Calculated properties

Compound	Case	Theory	Remark	Result
gas-phase reaction Mg(SiH3)2 → Mg(SiH3) + SiH3	-	a collision-limit estimate on r²SCAN-D4//PBE0-D3(BJ)	not checked against measurements	upper-limit estimate of log10(k∞ / s⁻¹) at T = 200 °C -7.6; upper-limit estimate of log10(k∞ / s⁻¹) at T = 300 °C -3.2; upper-limit estimate of log10(k∞ / s⁻¹) at T = 400 °C -0.2
C + W system (two neutral atoms in free space)	lowest electronic state found, head-on collision, vs. center-of-mass energy	scalar-relativistic LDA	not checked against measurements; lacks spin-orbit coupling, which matters here	closest-approach distance at 1 eV 1.289 Å; closest-approach distance at 3 eV 1.256 Å; closest-approach distance at 10 eV 1.170 Å; closest-approach distance at 30 eV 1.031 Å; closest-approach distance at 100 eV 0.832 Å